First-principles data

compound & symmetry & case & functional & result \\
\hline
GaInSb2 & P3m1 & (11-20) surface plane, slab thickness = 11.1 Å & DFT-PBEsol & mean distance to the nearest neighbour 2.682 Å; distance between the film's outermost nuclei 9.660 Å; shortest distance between two atoms 2.612 Å \\
BP & P63/mmc & sheet, 3 layers & rev-vdW-DF2 & mean distance to the nearest neighbour 1.853 Å; height between the outermost atoms 7.175 Å; mean spacing of the layers 3.587 Å \\
Mo2SeTe3 & Pm & sheet, 2-layer & PBE+D3(BJ) & mean distance to the nearest neighbour 2.658 Å; height between the outermost atoms 23.53 Å; mean spacing of the layers 13.12 Å \\
C54 TiSi2 & Fddd & (100) surface plane, slab thickness = 3.6 Å & DFT-PBEsol & mean distance to the nearest neighbour 2.453 Å; distance between the film's outermost nuclei 2.224 Å; shortest distance between two atoms 2.440 Å \\
Al3Cu2Ni & P-3m1 & (10-10) surface plane, slab thickness = 14.3 Å & DFT-PBEsol & mean distance to the nearest neighbour 2.475 Å; distance between the film's outermost nuclei 13.07 Å; shortest distance between two atoms 2.426 Å \\
alpha-La2S3 & - & (010) surface plane, slab thickness = 6.1 Å & DFT (LDA) & mean distance to the nearest neighbour 2.758 Å; distance between the film's outermost nuclei 5.291 Å; shortest distance between two atoms 2.667 Å \\
GaN & - & (110) film, about 8 Å thick, with B for the outermost Ga & DFT-PBE & mean distance to the nearest neighbour 1.721 Å; height between the outermost atoms 5.720 Å; distance from a replaced site to the nearest atom of the rest of the film 1.475 Å \\
WMoC & P21/c & (001) surface, 9.1 Å film & DFT-PBE & mean distance to the nearest neighbour 2.085 Å; distance between the film's outermost nuclei 7.718 Å; shortest distance between two atoms 2.037 Å \\
Al4GaAs5 & Imm2 & (100) surface plane, slab thickness = 4.0 Å & DFT-PBEsol & mean distance to the nearest neighbour 2.402 Å; distance between the film's outermost nuclei 2.503 Å; shortest distance between two atoms 2.400 Å \\
CoMo2S4 & C2/m & (100) surface plane, slab thickness = 5.6 Å & DFT-PBE & mean distance to the nearest neighbour 2.214 Å; distance between the film's outermost nuclei 4.670 Å; shortest distance between two atoms 2.183 Å \\
WZrC2 & P-6m2 & (11-20) surface plane, slab thickness = 7.7 Å & DFT-PBEsol & mean distance to the nearest neighbour 2.124 Å; distance between the film's outermost nuclei 6.402 Å; shortest distance between two atoms 2.021 Å \\
ZnSiN2 & R-3m & (11-20) surface plane, slab thickness = 4.3 Å & DFT-PBE & mean distance to the nearest neighbour 1.937 Å; distance between the film's outermost nuclei 3.087 Å; shortest distance between two atoms 1.836 Å \\
GeP3 & R-3m & (10-11) surface plane, slab thickness = 15.4 Å & DFT-PBEsol & mean distance to the nearest neighbour 2.286 Å; distance between the film's outermost nuclei 12.76 Å; shortest distance between two atoms 2.213 Å \\
Pb2SSe & P4/nmm & (100) surface, 8.6 Å film & DFT (r2SCAN) & mean distance to the nearest neighbour 2.796 Å; distance between the film's outermost nuclei 6.560 Å; shortest distance between two atoms 2.746 Å \\
AlGaN2 & P-4m2 & (100) surface plane, slab thickness = 14.1 Å & DFT-PBEsol & mean distance to the nearest neighbour 1.888 Å; distance between the film's outermost nuclei 12.64 Å; shortest distance between two atoms 1.793 Å \\
NiCoGeSi & P21 & (100) surface plane, slab thickness = 13.7 Å & DFT-PBE & mean distance to the nearest neighbour 2.314 Å; distance between the film's outermost nuclei 13.16 Å; shortest distance between two atoms 2.210 Å \\
MoWC2 & P-3m1 & (10-10) surface plane, slab thickness = 10.1 Å & DFT-PBE & mean distance to the nearest neighbour 2.154 Å; distance between the film's outermost nuclei 8.761 Å; shortest distance between two atoms 2.098 Å \\
Ni2GeSi & Pmn21 & (010) surface plane, slab thickness = 16.0 Å & DFT-PBE & mean distance to the nearest neighbour 2.327 Å; distance between the film's outermost nuclei 15.20 Å; shortest distance between two atoms 2.266 Å \\
Bi2Sb2SeSTe4 & - & sheet & DFT (r2SCAN) & mean distance to the nearest neighbour 2.972 Å; height between the outermost atoms 7.093 Å; lattice constant a 4.234 Å; lattice constant b 7.359 Å; mean distance from Se to its 6 nearest neighbours 3.041 Å; mean distance from S to its 6 nearest neighbours 3.012 Å \\
Sb2STe2 & C2/m & (010) surface, 8.3 Å film & DFT-PBE & mean distance to the nearest neighbour 2.631 Å; shortest distance between two atoms 2.442 Å \\
SnHfSe3Te & Cm & sheet, 2-layer & PBE+D3(BJ) & mean distance to the nearest neighbour 2.719 Å; height between the outermost atoms 9.800 Å; mean spacing of the layers 6.316 Å \\
Hf4CN & Cmmm & (100) surface plane, slab thickness = 7.6 Å & DFT-PBE & mean distance to the nearest neighbour 2.233 Å; distance between the film's outermost nuclei 6.522 Å; shortest distance between two atoms 2.194 Å \\
ZnCa4O5 & I4/m & (110) surface plane, slab thickness = 10.6 Å & DFT-PBE & mean distance to the nearest neighbour 2.212 Å; distance between the film's outermost nuclei 9.263 Å; shortest distance between two atoms 2.052 Å \\
Cd3HgZnTe5 & R3m & (11-20) surface, 6.9 Å film & DFT-PBE & mean distance to the nearest neighbour 2.768 Å; distance between the film's outermost nuclei 5.116 Å; shortest distance between two atoms 2.620 Å \\
double perovskite InAgCs2F6 & Fm-3m & (110) surface plane, slab thickness = 12.7 Å & DFT-PBEsol & mean distance to the nearest neighbour 2.298 Å; distance between the film's outermost nuclei 12.06 Å; shortest distance between two atoms 2.014 Å \\
B33 NiZr & Cmcm & (110) surface plane, slab thickness = 6.3 Å & DFT-PBE & mean distance to the nearest neighbour 2.576 Å; distance between the film's outermost nuclei 5.042 Å; shortest distance between two atoms 2.538 Å \\
BaBi2O4 & - & sheet & DFT-PBE & mean distance to the nearest neighbour 2.169 Å; height between the outermost atoms 6.510 Å; lattice constant a 4.449 Å; lattice constant b 7.106 Å; mean distance from Ba to its 7 nearest neighbours 2.810 Å \\
TiS2 & P-3m1 & sheet, 1L & PBE+D3(BJ) & mean distance to the nearest neighbour 2.417 Å; height between the outermost atoms 2.869 Å; lattice constant a 3.370 Å \\
alpha-GeSe & - & sheet, 2-layer & rev-vdW-DF2 & mean distance to the nearest neighbour 2.558 Å; height between the outermost atoms 8.144 Å; mean spacing of the layers 5.553 Å \\
NaSn2 & Fmmm & (100) surface, 7.0 Å film & DFT-PBEsol & mean distance to the nearest neighbour 3.134 Å; distance between the film's outermost nuclei 4.973 Å; shortest distance between two atoms 2.991 Å \\
FeCo & R-3m & (11-20) surface plane, slab thickness = 5.0 Å & DFT-PBEsol & mean distance to the nearest neighbour 2.388 Å; distance between the film's outermost nuclei 3.710 Å; shortest distance between two atoms 2.368 Å \\
rock-salt SnSe & Fm-3m & (001) surface, 6.0 Å film & DFT (r2SCAN) & mean distance to the nearest neighbour 2.684 Å; distance between the film's outermost nuclei 2.864 Å; shortest distance between two atoms 2.684 Å \\